Simulation summary

Cs2LiIrBr6 (P-3m1) by PBEsol => formation energy from the elements -1.33 eV atom⁻¹
Fe4Co4PtNi (Amm2) by PBEsol => formation energy from the elements -0.01 eV atom⁻¹
Al5As2P2Sb (Imm2, no. 44) by MACE-MPA-0 (machine-learned potential) => formation energy from the elements -0.46 eV atom⁻¹
Li4LaSb3O8 (I4mm, no. 107) by r2SCAN => formation energy from the elements -1.94 eV atom⁻¹
CsRhSe2 (R3m, no. 160) by MS-PBEl (remark: doubtful: it includes the strain energy of another functional's geometry) => formation energy from the elements -0.66 eV atom⁻¹
Hf2MoPd (Fm-3m, no. 225) by PBEsol => formation energy from the elements -0.42 eV atom⁻¹
Pb4SnSSe4 (I4/m, no. 87) by PBEsol => formation energy from the elements -0.52 eV atom⁻¹
LaPt2ZnSi (P4/nmm) by PET-MAD-S 1.6 (machine-learned potential) => formation energy from the elements -1.08 eV atom⁻¹
LaAlPbGe (P3m1, no. 156) by r2SCAN => formation energy from the elements -0.41 eV atom⁻¹
CsBr2 (I4/mmm, no. 139) by HSE06 => formation energy from the elements -1.38 eV atom⁻¹
Sc4ZnN3 (P63/mmc, no. 194) by r2SCAN => formation energy from the elements -1.69 eV atom⁻¹
HfPd4Au4 (I4/mmm, no. 139) by PET-MAD-S 1.6 (machine-learned potential) => formation energy from the elements -0.44 eV atom⁻¹
Ba3As2S8 (P-3m1, no. 164) by PET-OMat-S (machine-learned potential) => formation energy from the elements -1.07 eV atom⁻¹
Pd3Ag2Hg2 (C2/c) by WC (remark: doubtful: it includes the strain energy of another functional's geometry) => formation energy from the elements -0.27 eV atom⁻¹
NbAu (P4/mmm, no. 123) by PET-OMat-S (machine-learned potential) => formation energy from the elements -0.13 eV atom⁻¹
TiV2WN2 (Imm2, no. 44) by LDA (remark: doubtful: it includes the strain energy of another functional's geometry) => formation energy from the elements -1.07 eV atom⁻¹
NaBaSr3Ta3O12 (R-3m, no. 166) by r2SCAN+rVV10 => formation energy from the elements -3.21 eV atom⁻¹
InGaSe2 (C2/m, no. 12), two-dimensional structure, 1 layer by rev-vdW-DF2 => formation energy from the elements -0.45 eV atom⁻¹
La3CSb (P63/mmc, no. 194) by r2SCAN+SOC => formation energy from the elements -0.79 eV atom⁻¹
Ba8Mg (I4/mmm, no. 139) by OFR2 (remark: doubtful: it includes the strain energy of another functional's geometry) => formation energy from the elements 0.03 eV atom⁻¹
HfZr2MoC4 (R3m) by PBEsol => formation energy from the elements -0.72 eV atom⁻¹
RbAlS2 (Ama2) by N12 (remark: doubtful: it includes the strain energy of another functional's geometry) => formation energy from the elements -1.20 eV atom⁻¹
DyCd (Pm-3m, no. 221) by r2SCAN => formation energy from the elements -0.17 eV atom⁻¹
BaCaZn (P4/nmm, no. 129) by r2SCAN+SOC (remark: doubtful: it includes the strain energy of another functional's geometry) => formation energy from the elements -0.14 eV atom⁻¹